DFT results

* hydroxyl-covered hexagonal La₂O₃(0001) (OH coverage 10.0 nm⁻²), reaction [C4H9S]* + Ru(tmm)(CO)3 → [C4H9S]Ru(tmm)(CO)2* + CO (Ru(tmm)(CO)3 = tricarbonyl(trimethylenemethane)ruthenium) at a full inhibitor layer of butanethiol (bound by BuSH + OH* → C4H9S* + H2O; 5.8 per nm²), less one molecule per cell,, 1.20 nm² surface unit cell: ωB97M-V//r²SCAN+rVV10 (remark: not checked against measurements; a higher saddle may lie on the way; a spectator ligand has slipped on or left its metal; an unconfirmed saddle; other bonds change too; the slab has a lower form; the surface has many forms, and lower ones may exist) transition-state energy (relative to the separated reactants) 2.62 eV, activation barrier (from the adsorbed state) 3.31 eV
* clean (100) surface of copper, HfCl4 adsorbed on a full inhibitor layer of butanethiol (bound by BuSH → C4H9S* + ½ H2; 5.9 per nm²), less one molecule per cell,, 1.01 nm² surface unit cell: optB88-vdW//r²SCAN+rVV10 (remark: not checked against measurements; the adsorbed precursor has a lower state, perhaps behind a barrier; the reference layer relaxed to a lower form) molecular adsorption energy (negative if bound) -0.59 eV
* clean (110) surface of tungsten, SiH3(NSi2H6) adsorbed on a full inhibitor layer of aniline (bound by aniline → C6H6N* + ½ H2; 2.7 per nm²), 1.48 nm² surface unit cell: optB88-vdW//r²SCAN+rVV10 (remark: not checked against measurements; it binds more strongly between the inhibitors) molecular adsorption energy (negative if bound) -0.79 eV
* amorphous WO3 with 4.1 OH per nm² (a model of tungsten's native oxide), reaction O-H* + HfCl4 → O-HfCl3* + HCl at a full inhibitor layer of butylphosphonic acid (bound by BuPO3H2 + OH* → PC4H10O3* + H2O; 1.4 per nm²), 1.46 nm² cell, gas at 10 Pa: transition-state theory on rev-vdW-DF2//r²SCAN+rVV10 (remark: not checked against measurements; one patch of a glass that a learned potential made; with estimated vibrations) log10 of the net rate per site in s⁻¹, ignoring competing reactions (150 °C) 1.6, log10 of the net rate per site in s⁻¹, ignoring competing reactions (250 °C) 1.2, log10 of the net rate per site in s⁻¹, ignoring competing reactions (350 °C) 1.0
* bare β-Mo2N(001), HfCl4 adsorbed, 1.44 nm² cell: r²SCAN+rVV10 (remark: not checked against measurements; r2SCAN+rVV10's magnetism here may be an artefact; the slab has a lower form) molecular adsorption energy (negative if bound) -4.08 eV
* bare amorphous Al₂O₃ surface, reaction Ru(tmm)(CO)3 → Ru(tmm)(CO)2* + CO (Ru(tmm)(CO)3 = tricarbonyl(trimethylenemethane)ruthenium), 1.11 nm² surface unit cell: r²SCAN+rVV10 (remark: not checked against measurements; one patch of a glass that a learned potential made) reaction energy (from the separated reactants to the adsorbed products) -0.05 eV, reaction energy (from the separated reactants to the separated products) 0.19 eV
* TiN(111):F (one F in each N site of the next layer to grow), tricarbonyl(2,3-dimethylbutadiene)ruthenium adsorbed, 0.93 nm² surface unit cell: optB88-vdW//r²SCAN+rVV10 (remark: not checked against measurements) molecular adsorption energy (negative if bound) -0.71 eV
* amorphous HfO2 with 6.7 OH per nm², carrying the product of Ru(dmbd)(CO)3 → Ru(dmbd)(CO)2* + CO, reaction Ru(dmbd)(CO)2* + H2 → RuH(CO)2(dmbd·H)*, 1.19 nm² cell: r²SCAN+rVV10 (remark: one patch of a glass that a learned potential made; the precursor's own reaction is doubtful) Bader charge of the reacting Ru atom at the transition state 0.77 e, Bader charge of the reacting C atom at the transition state -0.15 e
* (110) face of silicon in which every outermost atom carries one hydrogen atom, reaction Mo(CO)6 → Mo(CO)5* + CO, A = 1.25 nm², P = 10 Pa: transition-state theory on r²SCAN+rVV10 (remark: this method missed its lab check on sticking probabilities) log10 of the net rate per site in s⁻¹, ignoring competing reactions (150 °C) -14.3, log10 of the net rate per site in s⁻¹, ignoring competing reactions (250 °C) -11.4, log10 of the net rate per site in s⁻¹, ignoring competing reactions (350 °C) -9.5, log10 of the net rate per site in s⁻¹, ignoring competing reactions (450 °C) -8.0
* Si0.5Ge0.5(100), with OH on each dimer's Si and H on its Ge, on alternate sides of the row, reaction MoO2Cl2 → MoOCl2(H)* + O* (in which the surface's Si-Ge bond parts, with what it took from the surface in brackets) at a full inhibitor layer of (dimethylamino)trimethylsilane (bound by SiMe3(NMe2) + H* → SiC3H9* + C2H7N; 3.3 per nm²), less one molecule per cell,, 1.22 nm² cell: optB88-vdW//r²SCAN+rVV10 (remark: not checked against measurements; one random arrangement of the alloy; other bonds change too) reaction energy (from the separated reactants to the adsorbed products) -1.06 eV
* clean (0001) surface of ruthenium, reaction MoO2Cl2 → MoOCl2* + O* at a full inhibitor layer of butanal (bound by butanal → C4H7O* + ½ H2; 3.8 per nm²), 1.57 nm² surface unit cell: r²SCAN+rVV10 (remark: an unconfirmed saddle; the inhibitors move aside, over an unknown barrier) reacting Mo-O distance at the transition state 2.56 Å, reacting Mo-Ru distance at the transition state 2.39 Å, reacting O-Ru distance at the transition state 2.08 Å
* a-InGaZnO₄ (6.9 OH/nm²), (cyclopentadienyl)tris(dimethylamido)hafnium adsorbed, 1.16 nm² surface unit cell: r²SCAN+rVV10 (remark: not checked against measurements; one patch of a glass that a learned potential made; the slab has a lower form) molecular adsorption energy (negative if bound) -2.53 eV
* bare Mo(110), reaction ZnEt2 → ZnEt* + Et* (ZnEt2 = diethylzinc) at a full inhibitor layer of butanethiol (bound by BuSH → C4H9S* + ½ H2; 5.9 per nm²), less one molecule per cell,, 1.54 nm² cell: r²SCAN+rVV10 (remark: not checked against measurements) reaction energy (from the separated reactants to the adsorbed products) -1.59 eV
* clean (111) surface of iridium, bis(ethylcyclopentadienyl)ruthenium adsorbed on a full inhibitor layer of aniline (bound by aniline → aniline*; 1.3 per nm²), 1.59 nm² surface unit cell: transition-state theory on optB88-vdW//r²SCAN+rVV10 (remark: not checked against measurements; with estimated vibrations) Arrhenius activation energy of molecular desorption (250 °C) 1.27 eV, log10 of the rate constant of molecular desorption in s⁻¹ (150 °C) 3.1, log10 of the rate constant of molecular desorption in s⁻¹ (250 °C) 6.0, log10 of the rate constant of molecular desorption in s⁻¹ (350 °C) 7.9
* amorphous Si₂N₂O slab bearing NH₂ (1.7 nm⁻²), OH (3.4 nm⁻²) and NH (3.4 nm⁻²), reaction O-H* + MoCl5 → O-MoCl4* + HCl, A = 1.18 nm², P = 10 Pa: transition-state theory on HSE06-D3(BJ)//r²SCAN+rVV10 (remark: r2SCAN+rVV10 missed its lab check on sticking probabilities; includes a surface proton's move; its edge-sharing tetrahedra may be unusually reactive; one patch of a glass that a learned potential made; the products lie above the transition state; the saddle may be that of another motion; the slab has a lower form) log10 of the net rate per site in s⁻¹, ignoring competing reactions (150 °C) 1.6, log10 of the net rate per site in s⁻¹, ignoring competing reactions (250 °C) 3.8, log10 of the net rate per site in s⁻¹, ignoring competing reactions (350 °C) 4.1, log10 of the net rate per site in s⁻¹, ignoring competing reactions (450 °C) 4.1
* amorphous MoO₃ with 4.1 OH/nm² (model of the native oxide on Mo), MoCl5 adsorbed on a full inhibitor layer of butylphosphonic acid (bound by BuPO3H2 + OH* → PC4H10O3* + H2O; 3.4 per nm²), 1.46 nm² surface unit cell: HSE06-D3(BJ)//r²SCAN+rVV10 (remark: not checked against measurements; includes a rearrangement of the surface; one patch of a glass that a learned potential made) molecular adsorption energy (negative if bound) -1.02 eV
* p(2×2) asymmetric-dimer structure of clean Ge(100), reaction Ge2H6 → GeH3* + GeH3*, A = 1.28 nm², P = 10 Pa: transition-state theory on rev-vdW-DF2//r²SCAN+rVV10 (remark: this method missed its lab check on sticking probabilities; a lower path may exist; an approximate top, which may be no true saddle) Arrhenius activation energy of the reaction from the adsorbed state (250 °C) 0.57 eV, log10 of the rate constant of the reaction from the adsorbed state in s⁻¹ (250 °C) 6.7, log10 of the reverse rate constant in s⁻¹ (250 °C) -4.8, log10 of the reaction probability per collision (250 °C) -5.3
* clean (111) surface of rhodium, MoOCl4 adsorbed, 0.99 nm² surface unit cell: optB88-vdW//r²SCAN+rVV10 (remark: not checked against measurements; a lower, reacted state exists; its electronic state is in doubt; r2SCAN+rVV10's magnetism here may be an artefact) molecular adsorption energy (negative if bound) -3.22 eV
* hydroxylated rutile-type SnO₂(110) with 4.7 μ1-OH and 4.7 μ2-OH per nm², reaction C3H9OSi* + H* → C3H10OSi at a full inhibitor layer of (dimethylamino)trimethylsilane (bound by SiMe3(NMe2) + H* → SiC3H9* + C2H7N; 2.3 per nm²), 1.29 nm² surface unit cell: ωB97M-V//r²SCAN+rVV10 (remark: r2SCAN+rVV10 missed its lab check on layers' densities and losses; sensitive to the slab's thickness) reaction energy (to the adsorbed products) 0.37 eV, reaction energy (to the separated products) 2.59 eV, desorption energy of the gaseous product 2.22 eV
* bare NiAl(110) slab, reaction Hf(MeCp)2Me(OMe) → Hf(MeCp)2Me* + OMe* (Hf(MeCp)2Me(OMe) = methoxo(methyl)bis(methylcyclopentadienyl)hafnium), A = 0.92 nm², P = 10 Pa: transition-state theory on rev-vdW-DF2//r²SCAN+rVV10 (remark: this method missed its lab check on sticking probabilities; a lower path may exist; crowded by its periodic images; with estimated vibrations) log10 of the rate constant of the reaction from the adsorbed state in s⁻¹ (250 °C) 1.1
* disordered RuO2 layer on Ru(0001), with 3.8 OH per nm² (a model of ruthenium's native oxide), reaction MoO2Br2 → MoO2Br* + Br*, 1.57 nm² cell: RPBE//r²SCAN+rVV10 (remark: r2SCAN+rVV10 missed its lab check on barriers; includes a change of the surface's moments; its electronic state is in doubt; one patch of a glass that a learned potential made; the adsorbed molecule has a nearly broken bond; the saddle may be that of another motion) activation barrier (from the adsorbed state) 0.84 eV
* hydroxylated (1̄11) surface of monoclinic ZrO₂, with 4.5 bridging OH groups per nm², reaction O-H* + Ru(cymene)(chd) → O-Ru(cymene)(chd·H)* (Ru(cymene)(chd) = (1,3-cyclohexadiene)(p-cymene)ruthenium), 1.33 nm² surface unit cell: r²SCAN+rVV10 (remark: this method missed its lab check on barriers; a lower path may exist; the saddle may be that of another motion) activation barrier (from the adsorbed state) 1.11 eV, transition-state energy (relative to the separated reactants) -0.08 eV
* clean C54-TiSi₂(001) surface, H2 adsorbed on a full inhibitor layer of ethanol (bound by EtOH → C2H5O* + H*; 5.1 per nm²), 1.57 nm² surface unit cell: r²SCAN+rVV10 (remark: the reference surface relaxed to a lower form; the slab has a lower form) change in the cell's dipole moment on adsorption (positive if its positive end points outward) 0.00 e Å, change in work function on adsorption 0.00 eV, zero-point correction to the adsorption energy 0.02 eV, harmonic entropy of adsorption (250 °C, 1 bar) -39 J/(mol K)
* non-crystalline Si₃N₄ with areal densities of 4.3 F and 4.3 NH per square nanometre, reaction F* + Hf(MeCp)2Me(OMe) → OMe* + Hf(MeCp)2MeF (Hf(MeCp)2Me(OMe) = methoxo(methyl)bis(methylcyclopentadienyl)hafnium), 1.16 nm² surface unit cell: ωB97M-V//r²SCAN+rVV10 (remark: not checked against measurements; its edge-sharing tetrahedra may be unusually reactive; one patch of a glass that a learned potential made; the slab has a lower form) reaction energy (from the separated reactants to the adsorbed products) -1.28 eV, reaction energy (from the separated reactants to the separated products) -0.31 eV, desorption energy of the gaseous product 0.97 eV